Calculated properties

1. Co(tmeda)Cl$_2$ + AlH(CH$_3$)$_2$ → Co(tmeda)Cl + AlH(CH$_3$)$_2$Cl with each species adsorbed on Al/Co-terminated CoAl(110), tmeda: tetramethylethylenediamine: r2SCAN+rVV10//rev-vdW-DF2 (remark: this method puts whole depositions too far uphill; the energy of spin polarization is rev-vdW-DF2's; the slab's lower magnetic state isn't used) reaction energy for separately adsorbed reactants and products -0.58 eV
2. gaseous W(CO)4(SMe2), name: tetracarbonyl(dimethyl sulfide)tungsten: binary-encounter-Bethe (BEB) theory on Hartree-Fock orbitals with an ωB97M-V threshold (remark: not checked against measurements; Hartree-Fock's electronic state may differ from DFT's) total electron-impact ionization cross section Q$_{ion}$(8 eV) 0.193 Å², total electron-impact ionization cross section Q$_{ion}$(10 eV) 1.44 Å², total electron-impact ionization cross section Q$_{ion}$(12 eV) 2.69 Å², total electron-impact ionization cross section Q$_{ion}$(15 eV) 4.50 Å², total electron-impact ionization cross section Q$_{ion}$(20 eV) 8.70 Å², total electron-impact ionization cross section Q$_{ion}$(30 eV) 16.3 Å²
3. the asymmetric 92° grain boundary (1 1 1)/(-1 5 -4) in C49 ZrSi2: LAK + Landauer transport (remark: the same calculation in r2SCAN missed its lab check on pure metals' clean boundaries; a lower structure may exist) Sharvin-corrected specific resistance 4.52 fΩ m², 1 − T̄ for electrons incident from the (1 1 1) grain (T̄ = mean transmission probability) 59.7 %, 1 − T̄ for electrons incident from the ($\bar{1}$ 5 $\bar{4}$) grain (T̄ = mean transmission probability) 62.6 %, ballistic Landauer conductance per unit area 0.1353 ×10¹⁵ S/m²
4. hydroxylated monoclinic HfO2(-111), with 2.3 terminal OH and 2.3 bridging OH per nm², then modified (OH replaced by Cl: 0.8 per nm²), recoil ejection of Cl from the surface, outermost surface Cl, 3-fold coordinated to Hf, kicked straight out along the normal, lateral cell area 1.31 nm², 0 K: RPBE on r2SCAN geometries (remark: not checked against measurements) unrelaxed removal energy of neutral Cl (all atoms fixed) 5.03 eV
5. gas-phase reaction Sn(OH) → Sn + OH: PBE0-D3(BJ) (remark: not checked against measurements; spin-orbit coupling is treated only roughly) DH_298 (bond dissociation enthalpy) 337.9 kJ/mol, entropy of reaction, ΔS$_{rxn}$ (T = 298 K, P = 1 bar) 92 J/(mol K)
6. aqueous cleavage of the Si-O bond of Si(OSi(OH)3)2F-OSi(OH)3 (a cluster model of SiO2) by HF with H3O⁺, 3 extra explicit H2O, [preassociated etchant] = 1 M, associative mechanism: ωB97M-V/SMD//B3LYP-D4 (remark: this method missed its lab check; the change with temperature is unreliable) ΔG‡(80 °C, largest rise from reactants or any earlier minimum) 80.7 kJ/mol, log₁₀(k$_{TST}$/s⁻¹) per bond (80 °C, [preassociated etchant] = 1 M) 0.9
7. the reaction BH2* → BH* + H* on Ru(10-15): rev-vdW-DF2 (remark: this method missed its lab check) E$_{TS}$ − E$_{IS}$, with the adsorbed reactant as initial state 0.16 eV
8. Σ51 (551)[1-10] symmetric tilt grain boundary in fluorite NiSi2: DFT (r2SCAN) radius of the largest interstitial hole, to the nearest nucleus 2.49 Å
9. gas-phase reaction Hf(CH2Ph)(NMe2)3 → Hf(NMe2)3 + CH2Ph: PBE0-D3(BJ) (remark: not checked against measurements) DH_298 (bond dissociation enthalpy) 288.5 kJ/mol, entropy of reaction, ΔS$_{rxn}$ (T = 298 K, P = 1 bar) 193 J/(mol K)
10. a-Ga$_2$O$_3$, O atom (bonded to 3 Ga; 2.82 Å from the defect) at an O vacancy (charge +2; the missing O was bonded to 3 Ga; nearest metals Ga at 2.3 Å, Ga at 2.4 Å, Ga at 2.7 Å, Ga at 3.0 Å and Ga at 3.3 Å): LAK on r2SCAN geometries (remark: such values missed their lab check; a learned potential made the glass) C_Q(¹⁷O) 5.01 MHz
11. fifth transition state in the aqueous cleavage of the Si-N bond of Si(NH2)2F-N(SiH3)2 (a cluster model of silicon nitride) by water (helped by H3PO4), 3 further explicit waters, etchant at 1 mol/L, associative path; at this point: H transfer: ωB97M-V/SMD//B3LYP-D4 WBI(Si–N_leaving) 0.61, intrinsic atomic orbital (IAO) charge on the Si center 1.79 e, IAO charge on the leaving N -1.32 e
12. slab model of the orthorhombic Pca21 ZrO$_2$ (001) surface (free-standing, 6 cation layers), polar axis [001], (1×2) surface cell of 53 Å² with 3 × (F⁻ adsorbed on the P+ surface, F substituted for O on the P− surface): PBEsol on r2SCAN+rVV10 geometries (remark: not checked against measurements) E(parent bulk) − E(monoclinic P21/c bulk) 52.3 meV per cation, vacuum level step across the film (positive-polarization side minus negative-polarization side) -0.30 eV